DFT results

crystal, symmetry, system, method, remark, result, experiment
orthorhombic strontium zirconate(001) slab, Pnma, 11.5 Å film, DFT-PBEsol, -, computed bandgap 3.80 eV, -
monoclinic Ge2TeS, Pm, -, DFT (LDA), -, maximum zone-centre phonon frequency ω_max of the modelled cell 227.2 cm⁻¹; ΔE_mix vs. R3m GeTe and R3m GeS 66.83 meV atom⁻¹, -
La3Al3N2O6, Cm, "neutral Al vacancy (4-fold site), 28-atom cell", DFT-PBEsol, -, mean outward NN displacement Δr around the defect 0.431 Å; greatest distance moved by any host atom 0.840 Å, -
TaNbTe8, P422, -, DFT (LDA), doubtful: the cell and its end members may not have kept one structure, ΔE_mix vs. P4/mcc NbTe4 and P4/mcc TaTe4 -0.161 meV atom⁻¹, -
tetragonal HfZrGe2O8, I-4, "neutral Ge vacancy (V_Ge) (site 1 of 2), 24-atom cell", r2SCAN+rVV10, -, net μ_spin per cell 4 μB; maximum site-projected spin moment 0.761 μB, -
trigonal WSSe, P-3m1, "nanosheet, 3 layers", DFT (r2SCAN), doubtful, valence band maximum below the vacuum level 5.34 eV, -
hexagonal Pt2Si3, P6_3/mmc, "neutral Pt antisite on the Si site (Pt_Si) (6-fold site), 30-atom cell", DFT-PBE, -, density of states within about 0.4 eV of the Fermi energy 0.307 states/eV per atom, -
ilmenite-type MnGeO3, R-3, "Sn substituting for Ge, 1 in 8", DFT-PBEsol, -, ΔE_sub 0.52 eV, -
hexagonal NbWSe4, P-6m2, "neutral Se antisite on the W site (Se_W), under -2.4% of biaxial strain in the (0001) plane, 24-atom cell", PBE+D3(BJ), -, mean outward NN displacement Δr around the defect 0.098 Å; greatest distance moved by any host atom 0.169 Å, -
monoclinic PtPdMg2(010) slab, C2/m, 9.0 Å film, DFT-PBE, -, ⟨d_NN⟩ 2.670 Å; film thickness (nucleus to nucleus) 8.031 Å; shortest nearest-neighbor distance 2.567 Å, -
hexagonal Ni4InSb, P-6m2, -, PET-OMat-S (machine-learned potential), -, mean atomic volume 14.0 Å³/atom, -
GaAl5As6, P3m1, "In substituting for Ga, 1 in 4", B3LYP, -, computed widest gap in the density of states around E_F 2.378 eV; computed electronic gap between occupied and empty levels 2.378 eV, -
rhombohedral PdFe(11-20) slab, R-3m, 5.4 Å film, DFT-PBE, -, surface formation energy 1.64 J/m2, -
rhombohedral YAl3O6, R3, "neutral Al vacancy (V_Al) (site 2 of 3), 40-atom cell, from the pure elements", revPBE, doubtful: it includes the strain energy of another functional's geometry, formation energy E_f 10.67 eV, -
MgCdHgS3, P3m1, "neutral S vacancy (next to 3 Cd and 1 Hg), 24-atom cell", HSE06@PBE, -, computed widest gap in the density of states around E_F 2.204 eV; computed electronic gap between occupied and empty levels 2.204 eV, -
orthorhombic Ni2CuAl(110) slab, Pmm2, 8.3 Å film, DFT-PBEsol, -, computed bandgap 0.00 eV, -
ThCu2Si2, I4/mmm, "neutral Cu-on-Si antisite, 25-atom cell", DFT (r2SCAN), -, density of states within about 0.4 eV of the Fermi energy 0.270 states/eV per atom, -
cubic Na3AgIn2, Fd-3m, -, AM05, doubtful, density of states within about 0.4 eV of the Fermi energy 0.340 states/eV per atom, -
rhombohedral GeSb2Se2Te2, R3m, "nanosheet, 2 layers", rev-vdW-DF2, doubtful, conduction band minimum below the vacuum level 5.73 eV, -
trigonal Pt3Se4Te2, P3m1, "nanosheet, 2 layers", PBE+D3(BJ), -, energy of cleavage 0.81 J/m2, -
monoclinic SnPtS4, P2/m, "nanosheet, 1 layer", PBE+D3(BJ), -, energy of cleavage 0.42 J/m2, -
Ti2Si3Ge, C2, "(100) surface, 4.2 Å film", DFT-PBE, -, surface formation energy 1.45 J/m2, -
monoclinic FeCo2Ni3(100) slab, C2/m, 6.0 Å film, DFT-PBEsol, -, ⟨d_NN⟩ 2.422 Å; film thickness (nucleus to nucleus) 4.071 Å; shortest nearest-neighbor distance 2.409 Å, -
wurtzite boron phosphide(10-10) slab, -, 16.5 Å film, DFT-PBEsol, -, valence band maximum below the vacuum level 4.88 eV, -
RbKNiF6, F-43m, -, DFT-PBEsol, -, density ρ 3.520 g/cm³; ⟨d_NN⟩ 2.042 Å; lattice parameter a 8.247 Å; average nearest-neighbor distance around K (CN = 12) 2.929 Å; average nearest-neighbor distance around Rb (CN = 12) 2.929 Å, -
Mg3SnPb2S3Se3, Cm, -, DFT (r2SCAN), doubtful: it includes the strain energy of another functional's geometry, ΔE_f -1.02 eV atom⁻¹, -
orthorhombic titanium dioxide (TiO2), Pnma, "(010) facet, 5.7 Å film", DFT-PBE, -, computed E_g (direct) 3.448 eV, "bulk TiO2 (anatase, I41/amd): smallest direct gap = 3.5 eV"
InAlO3, R3c, "(11-20) surface, 10.4 Å film", RPBE, -, computed bandgap 1.83 eV, -
willemite-II silicon nitride, -, "Al atom occupying a Si lattice site (Al_Si), 16.7% Al", hybrid DFT (HSE06), -, computed widest gap in the density of states around E_F 4.686 eV; computed electronic gap between occupied and empty levels 0.000 eV; net μ_spin per cell 1 μB; maximum site-projected spin moment 0.117 μB, undoped Si3N4 (amorphous): band gap = 5.0 eV (298 K)
orthorhombic HgZnF4(100) slab, Cmmm, 7.0 Å film, PET-MAD-S 1.6 (machine-learned potential), -, surface formation energy 0.37 J/m2, -
monoclinic Zr2HfPbSi2O12, C2, -, hybrid DFT (HSE06), -, computed bandgap 4.10 eV, -
GeSi2N4, Pm, "neutral Ge vacancy (site 2 of 2), 28-atom cell", hybrid DFT (HSE06), "doubtful: the step to a band edge, which was taken from another method's bands, may not hold here", computed electronic gap between occupied and empty levels 0.000 eV, -